Compound & Space group & System & Functional & Result \\
\hline
Ag3AsS4 & Pmn2_1, No. 31 & - & HSE06 hybrid DFT & computed VBM–CBM gap 1.71 eV \\
Pb3SnTe4 & P4/mmm & interstitial Al & r2SCAN+rVV10 & change in cell volume induced by one extra aluminum atom 32.1 Å3; Δμ_tot of the cell upon incorporation of a single Al atom 0.00 μB \\
TiW3 & Immm, No. 71 & (013) face & r2SCAN meta-GGA & surface energy 3.44 J m⁻² \\
Ti2Pd5Pt5 & C2/m, No. 12 & neutral vacant Pd site (Va_Pd) & r2SCAN meta-GGA & total magnetic moment change ΔM upon vacancy formation 0.00 μB \\
MnFeB2 & Amm2, No. 38 & (113) face & r2SCAN meta-GGA & surface energy 2.73 J m⁻² \\
SnB2O3F2 & P31m, No. 157 & (10-10) face & r2SCAN meta-GGA & VBM depth below vacuum 6.65 eV \\
PbB2Se4 & P2_1/c, No. 14 & - & r2SCAN meta-GGA & average volume per atom 23.2 Å^3/atom \\
Ca2SiB2O7 & P-42_1m, No. 113 & - & r2SCAN, from the elastic constants & polycrystalline longitudinal sound velocity 9.21 km/s; polycrystalline transverse sound velocity 5.33 km/s; ΘD (elastic) 813 K \\
U2Ru2Sn & P4/mbm, No. 127 & (201) face & r2SCAN meta-GGA & surface energy 1.44 J m⁻² \\
BaSi(PO4)2 & C2/m, No. 12 & - & r2SCAN+rVV10 & G 64 GPa; Young's modulus of elasticity 156 GPa \\
epsilon-Cu3Sn & Pmmn & interstitial Cl & r2SCAN meta-GGA & change in cell volume induced by one extra chlorine atom 37.4 Å3; Δμ_tot of the cell upon incorporation of a single Cl atom 0.00 μB \\
Pd3Sb2P & Cmc21 & - & r2SCAN meta-GGA & density 8.79 g cm⁻³; formation energy ΔEcp relative to the most competing phases 69 meV/atom; cohesive energy of the solid 3.85 eV/atom; electronic density of states at the Fermi level N(EF) 0.42 per eV per atom \\